Sr2CrTaO6 (I4/m) by DFT (r2SCAN) (remark: not the ground state) → formation energy from the elements -3.16 eV per atom
D019 WIr$_{3}$ by DFT (PBEsol) → formation energy from the elements -0.36 eV per atom
CaAuSi (Pmma) by rSCAN (remark: doubtful: it includes the strain energy of another functional's geometry) → formation energy from the elements -0.62 eV per atom
Y$_{2}$Ag$_{3}$AuIn$_{2}$ (P$\bar{4}$m2) by PET-MAD-S 1.6 (machine-learned potential) → formation energy from the elements -0.51 eV per atom
MgY2Al7 (P-4m2) by DFT (PBEsol) → formation energy from the elements -0.23 eV per atom
ErMnNi$_{4}$ (F$\bar{4}$3m) by DFT (PBEsol) → formation energy from the elements -0.22 eV per atom
MgZn2Te3 (Cmc21) by DFT (PBEsol) → formation energy from the elements -0.53 eV per atom
CsNdS2 (R-3m) by DFT (r2SCAN) → formation energy from the elements -2.14 eV per atom
YZrTaO$_{6}$ (P4$_{2}$nm) by DFT (PBEsol) → formation energy from the elements -3.32 eV per atom
FeIn$_{2}$ (Fmmm) by DFT (PBEsol) (remark: not the ground state) → formation energy from the elements 0.08 eV per atom
La$_{2}$TiO$_{5}$ (Cmcm) by DFT (r2SCAN) → formation energy from the elements -3.48 eV per atom
SnSiGe$_{5}$C (Cm) by PET-OMAD-S (machine-learned potential) → formation energy from the elements 0.28 eV per atom
Sc$_{3}$RhIn$_{3}$Si$_{2}$ (P$\bar{6}$2m) by DFT (r2SCAN) → formation energy from the elements -0.66 eV per atom
Cu3Ni (P63/mmc) by DFT (LDA) (remark: doubtful: it includes the strain energy of another functional's geometry) → formation energy from the elements 0.03 eV per atom
BaSrSc$_{2}$Te$_{6}$ (Cm) by DFT (LDA) (remark: doubtful: it includes the strain energy of another functional's geometry) → formation energy from the elements -1.21 eV per atom
ZnIn$_{4}$Sb$_{4}$S (R3m) by DFT (r2SCAN) → formation energy from the elements -0.28 eV per atom
Hf2TiN3 (I4/mmm) by DFT (r2SCAN) → formation energy from the elements -1.90 eV per atom
Hf$_{2}$RuRh (P4/mmm) by MS-PBEl (remark: doubtful: it includes the strain energy of another functional's geometry) → formation energy from the elements -0.86 eV per atom
RuRhPt$_{4}$Al$_{6}$ (I4/mmm) by revTPSS (remark: doubtful: it includes the strain energy of another functional's geometry) → formation energy from the elements -0.94 eV per atom
Cs$_{2}$KZrOF$_{5}$ (I4mm) by DFT (PBEsol) → formation energy from the elements -3.15 eV per atom
Pb$_{3}$CdSe$_{4}$ (R$\bar{3}$m) by PET-MAD-S 1.6 (machine-learned potential) → formation energy from the elements -0.67 eV per atom
Ag2HgGeS3Se (Cm) by DFT (LDA) → formation energy from the elements -0.28 eV per atom
MgZr$_{3}$N (Pm$\bar{3}$m) by MS-PBEl → formation energy from the elements -0.71 eV per atom
Ag$_{2}$Sc$_{4}$BiAsSe$_{4}$ (C222) by DFT (r2SCAN) → formation energy from the elements -1.01 eV per atom
TiSi$_{5}$C$_{6}$ (P3m1) by r2SCAN+D3(BJ) → formation energy from the elements -0.32 eV per atom
GaSb$_{3}$As$_{4}$ (P$\bar{3}$m1) by optB88-vdW (remark: doubtful: it includes the strain energy of another functional's geometry) → formation energy from the elements 0.12 eV per atom
Ca$_{3}$SeO$_{6}$ (R$\bar{3}$) by hybrid DFT (HSE06) → formation energy from the elements -2.18 eV per atom
AgCu$_{2}$InS$_{4}$ (I$\bar{4}$2m) by DFT (r2SCAN) → formation energy from the elements -0.40 eV per atom
LaCu$_{2}$P$_{2}$ (P$\bar{3}$m1) by SCAN+rVV10 → formation energy from the elements -0.78 eV per atom
Ga$_{5}$AlP$_{4}$As$_{2}$ (P3m1) by PET-OMat-S (machine-learned potential) → formation energy from the elements -0.26 eV per atom
K$_{6}$Au$_{4}$BrCl (I4/mmm) by PBEsol+D3(BJ) (remark: doubtful: it includes the strain energy of another functional's geometry) → formation energy from the elements -0.69 eV per atom
CuAlGaO$_{4}$ (Imma) by MACE-MPA-0 (machine-learned potential) → formation energy from the elements -1.99 eV per atom